| crystal | space group | case | method | remark | E_form [eV] |
|---|---|---|---|---|---|
| Zn4Ag4Au5 | P-1 | neutral zinc monovacancy (VZn), 26-site supercell, all Δμ = 0 relative to the elemental phases | DFT (PBEsol) | - | 0.90 |
| ZnAg2La | R-3m | neutral zinc on the lanthanum site (ZnLa), 32-site supercell, all Δμ = 0 relative to the elemental phases | vdW-DF-cx | doubtful: it includes the strain energy of another functional's geometry | 2.33 |
| ordered Hf0.75Zr0.25N | R3m | neutral nitrogen monovacancy (VN) (site 3 of 4), 32-site supercell, all Δμ = 0 relative to the elemental phases | rMS-RPBEl | doubtful: it includes the strain energy of another functional's geometry | 3.26 |
| V3WTa2C6 | C2/m | neutral tantalum monovacancy (v_Ta), 24-site supercell, all Δμ = 0 relative to the elemental phases | PET-OMAD-S (machine-learned potential) | - | 4.24 |
| ordered MoVS3.5Te0.5 | P3m1 | neutral tellurium on the sulfur site (Te_S) (site 6 of 7), 36-site supercell, all Δμ = 0 relative to the elemental phases | r²SCAN+D3(BJ) | - | 1.07 |
| In2MnZr6 | P-62m | neutral manganese on the indium site (MnIn), 27-site supercell, all Δμ = 0 relative to the elemental phases | HSE06 hybrid DFT | doubtful: it includes the strain energy of another functional's geometry | 3.66 |
| Zr3Mg | Pmmn | neutral magnesium self-interstitial (Mg_i), Mg-rich limit, 32-atom supercell | HSE06 hybrid DFT | doubtful: it includes the strain energy of another functional's geometry | 3.26 |
| Cu4AuZr | F-43m | neutral gold monovacancy (VAu), 24-site supercell, all Δμ = 0 relative to the elemental phases | HSE06 hybrid DFT | doubtful: it includes the strain energy of another functional's geometry | 3.03 |
| ordered In0.125Ga0.625Al0.25P | Pm | neutral phosphorus self-interstitial (P_i), 32-site supercell, all Δμ = 0 relative to the elemental phases | r2SCAN meta-GGA | - | 3.72 |
| HfV8Mo3 | P3m1 | neutral V vacancy (site 1 of 4), 36-atom cell, from the pure elements | MACE-MPA-0 (machine-learned potential) | - | 2.07 |
| Mo4SSe4Te3 | Cm | neutral Mo-on-Te antisite (site 1 of 3), 24-atom cell, from the pure elements | rVV10 | - | 3.78 |
| Rh3Ca2P | R-3m | neutral phosphorus monovacancy (VP), 24-site supercell, all Δμ = 0 relative to the elemental phases | r2SCAN meta-GGA | - | 4.05 |
| Ca3Pt7Al2 | C2/m | neutral Pt vacancy (7-fold site), 36-atom cell, from the pure elements | MACE-MPA-0 (machine-learned potential) | - | 2.17 |
| Pb3Sn2HgTe6 | Pm | neutral Sn vacancy (site 1 of 2), 24-atom cell, from the pure elements | PET-MAD-S 1.6 (machine-learned potential) | - | 0.83 |
| GaIn3Sc2N6 | C2/m | neutral gallium on the indium site (GaIn) (site 1 of 2), 36-site supercell, all Δμ = 0 relative to the elemental phases | mBEEF | doubtful: it includes the strain energy of another functional's geometry | -0.53 |
| Hf6C5O | C2/m | neutral carbon monovacancy (VC) (site 2 of 3), 36-site supercell, all Δμ = 0 relative to the elemental phases | r²SCAN+SOC | doubtful: it includes the strain energy of another functional's geometry | 2.29 |
| Pt2YB2C | I4/mmm | neutral carbon self-interstitial (C_i), 30-site supercell, all Δμ = 0 relative to the elemental phases | DFT-LDA | doubtful: it includes the strain energy of another functional's geometry | 2.96 |
| ordered GaP0.25As0.375Sb0.375 | Pm | neutral gallium monovacancy (VGa) (site 4 of 8), 32-site supercell, all Δμ = 0 relative to the elemental phases | PET-OMAD-S (machine-learned potential) | - | 2.51 |
| ordered Ta0.25Nb0.75Al3 | P2/m | neutral aluminum monovacancy (VAl) (site 2 of 6), 32-site supercell, all Δμ = 0 relative to the elemental phases | r2SCAN meta-GGA | - | 3.01 |
| CsMnF4 | P4/n | neutral F vacancy (3-fold site), 24-atom cell, from the pure elements | HSE06 hybrid DFT | - | 3.12 |
| Hg2Cd5Se7 | P1 | neutral mercury self-interstitial (Hg_i), 28-site supercell, all Δμ = 0 relative to the elemental phases | r2SCAN meta-GGA | - | 2.06 |
| I | P2/c | neutral iodine vacancy (VI) (site 2 of 2), 32-site supercell, all Δμ = 0 relative to the elemental phases | PBEsol+D3 | doubtful: it includes the strain energy of another functional's geometry | 1.42 |
| Sc7YN8 | Fm-3m | neutral scandium monovacancy (VSc) (site 1 of 2), 32-site supercell, all Δμ = 0 relative to the elemental phases | optB88-vdW | doubtful: it includes the strain energy of another functional's geometry | 9.19 |
| ZrPd2Si2 | I4/mmm | neutral Zr vacancy, 25-atom cell, from the pure elements | r2SCAN meta-GGA | - | 3.59 |
| Sr3ZrAl2O9 | P-3m1 | neutral Al vacancy, 45-atom cell, from the pure elements | r²SCAN+rVV10 | - | 14.85 |
| Sn2Rb2O3 | R-3m | neutral oxygen monovacancy (VO), 28-site supercell, all Δμ = 0 relative to the elemental phases | r2SCAN meta-GGA | - | 4.29 |
| Sc3Pd12Al | P4/mmm | neutral B interstitial, 32-atom cell, from the pure elements | r2SCAN meta-GGA | - | -1.23 |
| In5NP2As2 | Cm | neutral indium self-interstitial (In_i), 30-site supercell, all Δμ = 0 relative to the elemental phases | r2SCAN meta-GGA | - | 2.37 |
| MgZn7O8 | C2 | neutral O vacancy (site 2 of 4), 32-atom cell, from the pure elements | r2SCAN meta-GGA | - | 4.10 |
| HgC4N2H4Br2 | C2/m | neutral nitrogen monovacancy (VN), 26-site supercell, all Δμ = 0 relative to the elemental phases | r²SCAN+D3(BJ) | - | 1.40 |
| SnGaCuSe4 | I-4 | neutral selenium monovacancy (VSe), 35-site supercell, all Δμ = 0 relative to the elemental phases | rev-vdW-DF2 | doubtful: it includes the strain energy of another functional's geometry | 1.47 |
| Pt3Mo8W | P2/m | neutral molybdenum monovacancy (VMo) (site 4 of 5), 24-site supercell, all Δμ = 0 relative to the elemental phases | HSE06 hybrid DFT | doubtful: it includes the strain energy of another functional's geometry | 2.89 |